1. polar Pca2₁ phase of ZrO2 with 3.12 cat.% Ca and compensating vacancies on 1.56% of O sites, (111) film, equibiaxial strain +3%, one SQS realization, cell contents Zr31CaO63: r²SCAN+rVV10 mean q_B(Ca) 1.59 e, mean q_B(Zr) 2.69 e, mean q_B(O) -1.35 e
2. antipolar orthorhombic (Pbca) HfO2 with Ca on 3.12% of the cation sites and compensating vacancies on 1.56% of the O sites, clamped to the polar phase's (111) plane at -3% biaxial strain, in its own lowest orientation, one quasi-random Hf31CaO63 cell: r²SCAN+rVV10 mean q_B(Ca) 1.57 e, mean q_B(Hf) 2.72 e, mean q_B(O) -1.36 e
3. polar Pca2₁ phase of Hf0.5Zr0.5O2 with 3.12 cat.% Ca and compensating vacancies on 1.56% of O sites, coherent with the (111) plane of the polar phase at +1% biaxial strain, in its own most stable orientation, one SQS supercell (Zr16Hf15CaO63): r²SCAN+rVV10 mean q_B(Ca) 1.58 e, mean q_B(Hf) 2.73 e, mean q_B(Zr) 2.69 e, mean q_B(O) -1.36 e
4. HfO2, tetragonal, S.G. P42/nmc, cation sites 6.25% Ca and 6.25% Mo, zero stress, one Hf28Ca2Mo2O64 special quasirandom structure (SQS): r²SCAN+rVV10 (remark: the tetragonal cell is distorted, and is tetragonal only on average) mean q_B(Ca) 1.59 e, mean q_B(Hf) 2.74 e, mean q_B(Mo) 2.82 e, mean q_B(O) -1.34 e